{"formula": "a-InZnO (In:Zn = 5:1)", "case": "In atom (bonded to 5 O; 2.80 Å from the defect) at interstitial H (charge -1; as a hydroxyl; nearest metals Zn at 2.5 Å, Zn at 2.6 Å, In at 2.7 Å, In at 2.7 Å and In at 2.8 Å)", "xc": "LAK on r2SCAN geometries", "remark": "such values missed their lab check, which had only other elements; a learned potential made the glass; it may ionize in a larger cell; metals trap two of the electrons, and in HSE06 such forms are almost never as stable as charge +1", "quadrupole coupling C_Q of ¹¹⁵In [MHz]": -302}
{"formula": "titanium disilicide", "sg": "Fddd", "case": "randomly distributed Cr_Ti substitutional defects, defect concentration 36% on the Ti sublattice, 11.9 per 100 sites overall, FM starting configuration, frozen lattice, orientationally averaged", "xc": "r2SCAN + Kubo-Greenwood on PBEsol geometries", "remark": "this functional tends to overestimate metals' moments", "residual resistivity of one spin channel alone (spin parallel to the starting moments) [μΩ cm]": 570, "residual resistivity of one spin channel alone (spin antiparallel to the starting moments) [μΩ cm]": 180}
{"formula": "rock salt Zn0.67Mg0.33O with uncompensated vacancies on 4.17% of the O sites", "case": "relaxed lattice parameters and positions (zero stress), one Zn32Mg16O46 SQS, no configurational averaging", "xc": "DFT-PBEsol", "remark": "the same calculation in r2SCAN+rVV10 missed its lab check", "energy relative to the wurtzite phase [meV per formula unit]": 92.2}
{"formula": "HfSiO4", "sg": "I41/amd", "case": "Cd on Hf's site", "xc": "r2SCAN with HSE06 band edges + a polaron self-interaction correction", "remark": "a charge may not be stable; the host's gap may be too narrow; the carriers probably lie mostly on the host's atoms", "transition level above valence band (-1/-2) [eV]": 1.49, "transition level below conduction band (-1/-2) [eV]": 5.75}
{"formula": "the gas-phase silylation Ir(acac)(CO)2 + Si2Cl6 → Ir(SiCl3)(CO)2 + SiCl3OC(CH3)(CHC(CH3)(O))", "case": "acac: acetylacetonate", "xc": "ωB97M-V//ωB97X-D3(BJ)", "remark": "not checked against measurements; part of the path wasn't followed, so the barrier may be higher", "activation enthalpy at 298 K (from separated reactants, singlet path) [kJ/mol]": 107.3}
{"formula": "gallium phosphide", "case": "Mg_{Ga}–V_{P} center, charge -1, spin 1/2, about Cs symmetry, nucleus: P with 4 Ga at 2.35 to 2.38 Å, 2.38 Å from the atom with the most spin, mean of 2 alike", "xc": "hybrid DFT (HSE06)", "remark": "the isotropic part lacks core polarization", "principal ³¹P hyperfine value (smallest in size) [MHz]": 115, "principal ³¹P hyperfine value (middle in size) [MHz]": 118, "principal ³¹P hyperfine value (largest in size) [MHz]": 173}
{"formula": "IrAl", "sg": "Pm-3m", "case": "vacancy-assisted Sn migration, Sn substituting for Ir together with an Ir vacancy as the initial state, whose lowest-energy solute-vacancy complex places Sn on an Al site", "xc": "DFT (r2SCAN)", "remark": "not checked against measurements; the ideal crystal is unstable in this method; activation energies built on it missed their lab check", "migration barrier (in all three dimensions) [eV]": 4.34, "top of the highest hop in which the guest moves (above the lowest guest-vacancy pair) [eV]": 4.34}
{"formula": "aluminum nitride", "case": "point defect Zr_{Al}, orientation-averaged, defect charge -1, spin moment 2 μ_B, concentration 1·10²⁰ cm⁻³, neglecting scattering by free electrons and holes", "xc": "PBEsol (partly with r2SCAN force constants) + T-matrix and Boltzmann transport", "remark": "the same calculation in r2SCAN missed its lab check on dopants that give free carriers; the defect's scattering is probably a little low; leaves out scattering by the defect's spin or reorientation; from a small supercell, whose images affect the defect strongly", "lattice thermal conductivity at 300 K (free paths limited by boundaries to 20 nm) [W/(m K)]": 24.7, "lattice thermal conductivity at 300 K (free paths limited by boundaries to 100 nm) [W/(m K)]": 45.1, "lattice thermal conductivity at 300 K (free paths limited by boundaries to 1000 nm) [W/(m K)]": 67.0}
{"formula": "a-GaZnO (Ga:Zn = 5:1)", "case": "O atom (bonded to 2 Ga and 1 Zn; 3.78 Å from the defect) at an O vacancy holding two H (charge 0; as two H on metals; the missing O was bonded to 3 Ga; nearest metals Ga at 1.9 Å, Ga at 2.1 Å, Ga at 2.6 Å, Ga at 3.0 Å and Ga at 3.4 Å)", "xc": "DFT (r2SCAN)", "remark": "not checked against measurements; a learned potential made the glass; with the core hole its sign may differ", "initial-state O 1s binding-energy shift (relative to its element's mean in the defect-free film) [eV]": 0.05, "initial-state O 1s binding-energy shift (relative to the same atom without the defect) [eV]": 0.16}
{"formula": "interstitial O near the interface of amorphous HfO2 on amorphous In2O3", "case": "6.8 Å into the amorphous In2O3 from interface 1, bonded to 1 In + 2 O at charge +2, bonded to 4 In at charge -2", "xc": "HISS", "remark": "one site in one model; a metastable level in HSE06; the defect moves or rebonds away from this site; the same calculation in HSE06 missed its lab check", "transition level above valence band of amorphous In2O3 (+1/0) [eV]": 1.57}
{"formula": "α-alumina", "sg": "R-3c", "case": "C_{Al}–Ge_{Al} center, charge-state-specific ground-state geometry", "xc": "DFT (r2SCAN)", "remark": "not checked against measurements", "relaxation volume (charge +1, Fermi level at the valence band top) [Å³]": 0.5, "relaxation volume (charge +1, Fermi level at the conduction band bottom) [Å³]": 8.4}
{"formula": "WOF4* dissociation to WOF3* + F* over Si-precovered, Si-terminated tetragonal WSi2(112) (14.5 adatoms/nm²)", "case": "slab area 1.24 × 10⁻¹⁴ cm² per cell", "xc": "harmonic transition-state theory on rev-vdW-DF2", "remark": "this method missed its lab check on clean surfaces' barriers; the search may have missed a lower arrangement of the layer; may be too fast, as any rise to the separated fragments isn't counted", "log10 of the reaction probability per collision from the gas (300 °C)": -1.2}
{"formula": "m-phase Hf0.75Zr0.25O2 (P21/c) with a silicon content of 6.25% of all cations", "case": "relaxed lattice parameters and positions (zero stress), one Hf23Zr7Si2O64 SQS, no configurational averaging", "xc": "DFT (LDA)", "remark": "not checked against measurements", "shortest edge of the pseudocubic cell [Å]": 5.064, "middle edge of the pseudocubic cell [Å]": 5.072, "longest edge of the pseudocubic cell [Å]": 5.271}
{"formula": "amorphous GeSe", "case": "reaction Ge-Se + NH3 → Ge-NH2 + H-Se of one molecule with one Ge-Se bond, at one 2.4 Å bond picked as typical, with the attacked Ge bonded to 2 Se and 2 Ge, and the leaving Se to 2 Ge at an angle of 94° to the bond", "xc": "r2SCAN+rVV10", "remark": "not checked against measurements; a learned potential made the glass; other bonds change too", "energy of the molecule beside the bond before it reacts (relative to the free gas and the empty glass) [eV]": 0.28}
{"formula": "amorphous InGaZnO4 with 6.9 OH per nm²", "case": "band of the O-H stretch of OH bonded to Ga (one mode per cell) at the reacting site after the step O-H* + O-AlMe2* → (O)2AlMe* + CH4 (earlier: AlMe3 monomer binds at O-H and loses Me as CH4), 1.2 nm² cell", "xc": "rev-vdW-DF2", "remark": "not checked against measurements; one small patch, and a learned potential made the glass; the product may have lower forms", "infrared intensity (per cell, field normal to the surface) [km/mol]": 4.8}
{"formula": "a Si dangling bond (backed by three O) near the interface of SiO2 on Si0.75Ge0.25(001) strained to Si", "case": "3.6 Å into the amorphous SiO2 from interface 2, total charge 0, reaction: Si-H + NH3 → Si-NH2 + H2", "xc": "HISS", "remark": "one path at one site in one model; an end point may not be fully relaxed; the reactants have a lower arrangement; not checked against measurements", "energy of the initial state relative to the neutral passivated site alone and NH3 in the gas [eV]": 0.15}